LAK on r2SCAN geometries run on Ga-doped 3C-SiC (F-43m) with 3.7% of the Si sites substituted (1.8×10²¹ cm⁻³), neutral dopants in a periodic supercell, undoped r2SCAN lattice parameters, without SOC (remark: not checked against measurements) finished: VBM shift upon doping, with host-core alignment = 0.216 eV, fraction of spectral weight preserved at the valence band edge = 75 %, VBM weight on Ga = 7.7 %, change in CBM energy due to doping, with the host atom cores as reference = 0.113 eV, spectral weight P_Km(k) of the conduction band edge state = 98 %, Ga character of the CBM = 2.4 %
ωB97M-V//ωB97X-D3(BJ) run on dissociative electron attachment to gas-phase TiCl(OH)₂ yielding Cl⁻ and Ti(OH)₂ (remark: not checked against measurements) finished: thermochemical threshold at 0 K = 1.26 eV
r2SCAN meta-GGA run on ZrO₂:Fe (Pca2₁, 6.25% cation-site substitution, 1.56% of O sites vacant for charge balance), zero stress, one Zr₃₀Fe₂O₆₃ special quasirandom structure (SQS) (remark: not checked against measurements) finished: lattice parameter a = 5.275 Å, lattice parameter b = 5.060 Å, c-axis lattice constant = 5.095 Å
r2SCAN+rVV10 run on uncovered monoclinic HfO₂ (1̄11), ligand transfer O* + MoF6 → O-MoF5* + F*, which hands F to a top Hf atom (originally bonded to 6 O), 1.31 nm² surface cell (remark: not checked against measurements) finished: E_ads of the reactant prior to reaction (more negative = stronger binding) = -2.83 eV, ΔE from the separated reactants to the product = -3.05 eV, energy change of reaction from isolated reactants to product, best site found = -3.80 eV
r2SCAN-D4//ωB97X-D3(BJ) run on the gas-phase protolysis NiCl2 + CH3OH → Ni(CH3O)Cl + HCl (remark: the same calculation in ωB97M-V missed its lab check on transition metals' reaction enthalpies) finished: ΔH_rxn at 298 K = 45.5 kJ mol⁻¹
RPBE ΔSCF on r2SCAN+rVV10 geometries run on bare RuAl(110), surface Al atom (bonded to 6 Ru and 2 Al, and to N and Si of the adsorbate; 0.2 Å above the adsorbate-free surface's top heavy atom) beside reacted SiH2(NMe2)2 (split into C4H12N2Si (on Al and Ru) and 2 × H (on Ru)), coverage 1.00 per nm² (remark: its lab check passed, but had no case like this; its calibration, in a metal, may not carry over; other products may be lower) finished: Al 2p3/2 BE (vs. E_F, one-point calibration to experiment) = 72.33 eV
DD-RSH-CAM run on α-antimony telluride, Mg at an interstitial site finished: r_min(Mg–Te), charge state q = +2 = 2.92 Å
rev-vdW-DF2 run on adsorbed CH₃I on N/Ti-terminated TiN(100) finished: ΔE_ZPE,ads = 0.01 eV, adsorbate net charge from Bader charge analysis = -0.03 e, adsorption-induced work function shift Δφ for a surface area of 1.07 nm² per adsorbate = -0.21 eV, highest harmonic vibrational frequency of the adsorbate = 3095 1/cm
r2SCAN+rVV10 run on uncovered (111) face of copper, band of the C-H stretch of CH bonded to two C and Cu (one mode per cell) at the reacting site after the step aniline → NHPh* + H* (aniline dissociates at a bond to H), cell area 0.9 nm² (remark: not checked against measurements; the product may have lower forms) finished: IR intensity per cell with the field normal to the surface = 0.2 km/mol
r2SCAN + Boltzmann transport run on bcc Mo(211) with one adsorbed H atom per cell, 146 Å² surface cell (remark: this method missed its lab check) finished: drift-momentum loss fraction 1 − p on electron scattering (specular = 0) = 0.449, surface-scattering contribution to the resistivity–thickness product per surface, thick-film limit, averaged over current directions = 5.15 μΩ cm nm, surface-scattering contribution to the resistivity–thickness product per surface, thick-film limit, current along [11̄1̄] = 4.29 μΩ cm nm, surface-scattering contribution to the resistivity–thickness product per surface, thick-film limit, current along [011̄] = 6.02 μΩ cm nm, σ_d (diffuse scattering, per defect) = 9.6 Å², defect contribution to resistivity times film thickness, relative to the clean surface and normalized to 1 defect/nm² = 1.11 μΩ cm nm
binary-encounter-Bethe (BEB) theory on Hartree-Fock orbitals with an ωB97M-V threshold run on gaseous Al(SiCl3)Cl2, name: dichloro(trichlorosilyl)aluminium (remark: not checked against measurements) finished: peak total electron-impact ionisation cross-section = 19.7 Å², energy of the electron-impact ionisation cross-section maximum = 70 eV
a mean-field microkinetic model on rev-vdW-DF2 (worse than guessing on published processes) run on thermal ALD of IrAl on Al/Ir-terminated IrAl(110) from Ir(EtCp)(cod), then AlH3(N(CH3)3), doses: 10 Pa for 2 s then 100 Pa for 10 s, with 5 s purges, cod: 1,5-cyclooctadiene (remark: this model missed its lab check; the model has no sink for the precursor's carbon, so any that stays limits growth; the cycles deposit an excess of the co-reactant's metal, with solid C favoured; the co-reactant alone keeps depositing its own metal) finished: net areal density of Al atoms added per cycle at 200 °C = 1400 atoms/nm², net areal density of Ir atoms added per cycle at 200 °C = 0.00 atoms/nm², net areal density of Al atoms added per cycle at 300 °C = 160000 atoms/nm², net areal density of Ir atoms added per cycle at 300 °C = 0.0050 atoms/nm², net areal density of Al atoms added per cycle at 400 °C = 4.5e+06 atoms/nm², net areal density of Ir atoms added per cycle at 400 °C = 0.077 atoms/nm²
r2SCAN meta-GGA run on polar orthorhombic (Pca21) ZrO2 with Ga on 3.12% of the cation sites and F on 1.56% of the anion sites, stress-free, one quasi-random Zr31GaO63F cell, uniform polarization reversal with oxygen crossing the cation planes, through Pbcm (remark: the same calculation in r2SCAN+rVV10 missed its lab check; real films switch at far lower fields) finished: intrinsic coercive field for forward switching, from the steepest slope of the energy path = 13.2 MV/cm, backward intrinsic coercive field (maximum-slope estimate from the switching path) = 13.2 MV/cm
r2SCAN meta-GGA run on C on O's site in a stack of amorphous SiO2 between TaN(001) electrodes with 4.0 more O per nm², 2.3 Å from the electrode's outer plane at interface 1, at a site bonded to 1 Si + 1 Ta, 8.0×10¹³ per cm² (remark: one site in one model) finished: defect-induced gain in Bader electrons of the electrode = -0.22, C–Si bond length, the shortest bond of the C atom = 1.78 Å, atoms-in-molecules (AIM) net charge on the carbon atom = -1.70 e
HSE06 hybrid DFT run on self-trapped holes (peroxide, charge state +2) in amorphous In-Ga-O (In:Ga = 2:1), in a few-Å radius around an O site at the VB edge, original nearest neighbors Ga 1.86 Å, Ga 1.87 Å, In 2.15 Å (remark: a learned potential made the glass; not checked against measurements, and a related check on crystals missed; one site in one model) finished: E_c − ε(2+/0) = 1.31 eV, ε(2+/0) − E_v = 1.20 eV
r2SCAN-D4//PBE0-D3(BJ) run on gas-phase reaction GeH2Et2 → GeH2Et + Et finished: bond-breaking enthalpy at 298 K = 285.6 kJ mol⁻¹